[PBEsol] Mo diffusion along the (21-31) twin boundary in hcp Ru (remark: the same calculation in r2SCAN missed its lab check): segregation energy, E_seg, with respect to the most stable bulk site in Ru (negative for attraction) = -0.33 eV
[r2SCAN on HSE06 geometries] beta-Ga2O3 (#12), nearest-neighbor Al_{Ga}–Li_{Ga} pair, charge 0, spin 1, on the Ga site with 4 O at a mean 1.84 Å and the Ga site with 6 O at a mean 2.00 Å, about C1 symmetry, nucleus: O with 2 Ga at 1.89 to 2.01 Å and 1 Li at 1.96 Å, with the most spin: ¹⁷O quadrupolar coupling constant CQ = -10.5 MHz, spin-up minus spin-down electron count in the atom's Voronoi cell = 0.738 electrons
[PBEsol (partly with r2SCAN force constants) + T-matrix] wurtzite ZnO (#186), F_{O} center, net charge +1 e (remark: not checked against measurements; the defect's scattering is probably a little low; a charged defect's resonance can depend on the cell's size): minimum resonant phonon-scattering frequency, sharp or broad, from the phase shifts δ(ω) = 5.4 THz
[r2SCAN+rVV10] clean β2(2×4) reconstruction of GaAs(001), reaction PH2C(CH3)3(g) → PHC(CH3)3* + H* (dissociative adsorption) at the two atoms of one dimer (bare As and bare As), topmost dimer, cell area 2.55 nm² (remark: this method missed its lab check on barriers; the adsorbed state is at another site): transition-state energy relative to the adsorbed state = 1.79 eV
[r2SCAN] Be-doped InAlP2 (P-4m2, 3.12% of In sites substituted, 3.4×10²⁰ cm⁻³), periodically doped ordered alloy, neutral impurities, r2SCAN cell parameters from before doping, excluding SOC (remark: not checked against measurements): free-hole count per dopant = 1
[PBEsol on rescaled r2SCAN geometries] one oxygen atom introduced into the amorphous Ti47N33O20 structure, avg. over cells, w/o ZPE (remark: not checked against measurements; the glass itself settled at a site, which makes this unsure; a cell of the glass isn't fully settled; a most stable site has a host atom moved to another place, and a lower one may have been missed; a learned potential made the glass): dissolution energy per atom from gaseous triplet O2 at the most stable site = -4.74 eV
[r2SCAN] SrF2 (#225), cubic fluorite phase, [100] tensile loading, zero lateral and shear stresses (remark: past the first instability in r2SCAN): lateral strain normal to both the tensile axis and [010] at 17.5% elongation = -3.5 %, lateral strain normal to both the tensile axis and [010] at 20% elongation = -3.8 %, lateral strain normal to both the tensile axis and [010] at 22.5% elongation = -4.0 %, lateral strain normal to both the tensile axis and [010] at 25% elongation = -4.0 %, lateral strain normal to both the tensile axis and [010] at 27.5% elongation = -4.1 %, lateral strain normal to both the tensile axis and [010] at 30% elongation = -4.1 %
[r2SCAN+rVV10 on rescaled r2SCAN geometries] IrAl (#221), iodine trapped by the iridium vacancy, I neighboring 8 Al and 6 Ir, vacancy creation included, reference states: I2(g) for added I, elemental iridium for removed Ir (remark: not checked against measurements; the real crystal is probably full of vacancies, unlike this ideal one): E_sol (no ZPE) = 8.46 eV, energy of solution corrected for zero-point vibrations using r2SCAN frequencies = 8.48 eV
[PBEsol ΔSCF on r2SCAN geometries] bixbyite In2O3 (Ia-3), Ga on In's site next to N on O's site, charge +1, on the In site with 6 O at 2.13 to 2.23 Å, atom: N with 1 O at 1.56 Å, 1 Ga at 1.92 Å and 2 In at 2.36 to 2.38 Å, part of the defect (remark: such values missed their lab check): N 1s BE shift referenced to the nitrogen-on-oxygen defect with charge -1 = 2.82 eV
[HSE06] near-interfacial C_i defect in the Al2O3-on-4H-SiC(0001) structure, 0.5 Å into a-Al2O3 from interface 2 (C-face 4H-SiC(000-1)/Al2O3), coordinated by 1 C and 3 Si in charge state +2, by 2 Al, 1 C and 1 Si in charge state -4 (remark: one site in one model; the glass itself may hold the carrier; includes a wider rearrangement of the stack; involves a charge that breaks a bond of the interface's own; not converged with the cell's size; this method missed its lab check): E_vert(-2 → -3) − EV in 4H-SiC = 3.64 eV, Franck-Condon relaxation energy in charge state -3 after the vertical transition from -2 = 0.77 eV, E_vert(-3 → -2) − EV in 4H-SiC = 2.06 eV, Franck-Condon relaxation energy in charge state -2 after the vertical transition from -3 = 0.81 eV, ΔQ = (Σ mi ΔR_i²)^½ between charge states -2 and -3 = 1.5 amu^½ Å
[optB88-vdW//rev-vdW-DF2] dissociation of adsorbed PH3 into PH2* and H* on Al-terminated NiAl(100) (remark: not checked against measurements): surface reaction energy ΔE, each adsorbate in its own cell = -1.26 eV
[PBEsol on r2SCAN geometries] TiTaN2 (#141), migration of the platinum interstitial, alloy with ordered site occupancies (remark: not checked against measurements): Em along [100] = 1.09 eV, 3D migration barrier = 1.32 eV, formation energy of the highest transition state for Pt migration, referenced to bulk Pt = 10.64 eV, energy of the true interstitial relative to the lowest-energy configuration, in which it occupies a host site = 0.32 eV, interstitial migration energy Em along a path that never takes a substitutional site = 0.77 eV
[r2SCAN] the Si adatom on Ni/Si-terminated δ-Ni2Si(001), ideal cut, lowest-energy termination (remark: not checked against measurements; its lowest form is Ni vacancy plus Si adatom plus Ni adatom; this ideal face wouldn't be stable in equilibrium): hTST prefactor for jumps in the [010] direction = 14 THz, imaginary frequency at the top of the migration barrier along [010], given as a positive number = 2.3 THz
[binary-encounter-Bethe (BEB) theory on G0W0 levels//ωB97X-D3(BJ)] gaseous IrCp(CO)(PMe3), name: carbonyl(cyclopentadienyl)(trimethylphosphine)iridium (remark: not checked against measurements): total electron-impact ionization cross section at 8 eV = 0.606 Å², total electron-impact ionization cross section at 10 eV = 2.22 Å², total electron-impact ionization cross section at 12 eV = 4.27 Å², total electron-impact ionization cross section at 15 eV = 8.21 Å², total electron-impact ionization cross section at 20 eV = 16.2 Å², total electron-impact ionization cross section at 30 eV = 27.3 Å²
[transition-state theory on ωB97M-V//r2SCAN+rVV10] LiF(100) surface, ligand transfer F* + SiCl(CH3)3 → Cl* + SiF(CH3)3, which hands Cl to a top Li atom (originally bonded to 5 F), 1.18 nm² slab cell (remark: r2SCAN+rVV10 missed its lab check on barriers; the products lie above the transition state): log10(k/s⁻¹) from the adsorbed state at 150 °C = -3.4, log10(k/s⁻¹) from the adsorbed state at 250 °C = -0.3, log10(k/s⁻¹) from the adsorbed state at 350 °C = 1.8
[r2SCAN ΔSCF] amorphous oxide with a metal composition of In:Ga:Zn = 3:2:1, In atom (neighbours O at 2.14, 2.18, 2.20, 2.21, 2.27 and 2.27 Å; nearest metal Ga at 2.99 Å), pristine, quenched model 7 (remark: not checked against measurements; a learned potential made the glass): In 3d core-level shift (CLS) from the mean In binding energy in the pristine film = -0.23 eV
[PBE0-D3(BJ) on r2SCAN+rVV10 geometries] methylated silica glass (SiCOH) with three Si atoms per methyl group (simulation cell Si30C10O55H30), reaction Si-O + CH3OH → Si-OCH3 + H-O of one molecule with one Si-O bond, for cleavage of one 1.62 Å bond selected for a low transition-state energy, where the attacked Si has 4 O neighbors and the departing O has 2 Si neighbors, with an Si–O–Si angle of 122° (remark: barely checked against measurements; the glass is a bond-switching model; probably about 0.2 eV too low, to judge by coupled cluster on molecules; a higher saddle may lie on the way): TS energy (relative to the isolated molecule and bare glass) = 0.49 eV, Ea (from the molecule's lowest state next to the bond) = 1.07 eV
[PBEsol ΔSCF on r2SCAN geometries] amorphous SiO2 between TaN(001) electrodes with 4.0 more O per nm², N atom (bonded to 6 Ta at 2.19 to 2.32 Å; 3.2 Å from the defect's centre; 2.2 Å into the electrode from the electrode's outer plane) at an N vacancy (4.4 Å into the electrode from the electrode's outer plane) in a stack (remark: atoms' shifts narrowly missed their lab check; one small model of the interface): ΔBE (N 1s, same atom, with defect minus without) = -0.52 eV, N 1s initial-state shift referenced to the same atom without the defect = -0.45 eV, screening part of the defect-induced N 1s core-level shift (same atom, with vs. without the defect) = -0.07 eV
[PBEsol] adsorbate-free (0001) surface of the α polymorph of Al2O3, band of the antisymmetric Al-O stretch of O bonded to three Al and Mo (mixed with the Al-F stretch of F bonded to Al and Mo; the lower in wavenumber of 2 such; one mode per cell) at the reacting site after the step MoF6 → MoF5* + F*, 1.4 nm² per periodic cell (remark: the product may have lower forms): mean bond distance of the stretching bonds = 1.856 Å
[rev-vdW-DF2] dissociation of adsorbed MoF6 into MoF5* and F* on Si-terminated Mo5Si3(110) (remark: this method puts whole depositions too far uphill): surface reaction energy ΔE, each adsorbate in its own cell = -1.41 eV
[r2SCAN on r2SCAN+rVV10 geometries] clean InP(110), N atom (in N2, which has no bond to the surface; bonded to N; one of 2 alike) of reacted N2O (split into N2 (with no bond to the surface) and O (on P)), surface concentration Γ = 0.68 nm⁻² (remark: other products may be lower; less sure, as electrons probably drifted into a level that the hole pulls down; a charge-transfer final state, so the main line may lie higher): net Bader charge of the core-ionized nitrogen atom, core-hole charge included = -0.55 e, number of electrons gained by the adsorbate on core-hole formation from Bader analysis, which overestimates the charge transfer = 0.66
[LAK on r2SCAN geometries] amorphous oxide with a metal composition of In:Ga:Zn = 2:1:2, Ga atom (bonded to 5 O; 3.85 Å from the defect) at an O vacancy (charge +2; the missing O was bonded to 2 In and 1 Zn; nearest metals In at 2.3 Å, Zn at 2.6 Å, Zn at 2.8 Å, In at 2.9 Å and Zn at 3.2 Å) (remark: such values missed their lab check; a learned potential made the glass): nuclear quadrupole coupling constant C_Q of ⁷¹Ga = -18.7 MHz
[transition-state theory on HSE06-D3(BJ)//r2SCAN+rVV10 with a ωB97M-V cluster correction] α-cristobalite SiO2(101) with 4.9 single silanols per nm², reaction O-H* + WCl6 → O-WCl5* + HCl (first ligand exchange), 1.63 nm² cell (remark: r2SCAN+rVV10 missed its lab check on barriers; a lower path may exist; this method's largest rise lies between other states): log10(k/s⁻¹) from the adsorbed state at 300 °C = 6.3, log10(k/s⁻¹) from the adsorbed state at 400 °C = 7.1
[ωB97X-D3(BJ)] gas-phase oxidative-addition pathway from Mo(CH2CHCHCH2)2 + SiH2Cl2 to Mo(CH2CHCHCH2)2(SiH2Cl)Cl: transition-state entropy relative to the separated reactants at 298 K and 1 bar for the triplet pathway = -189.5 J/(mol K), zero-point vibrational energy (ZPVE) contribution to the enthalpy of activation from the isolated reactants on the triplet surface = 7.3 kJ/mol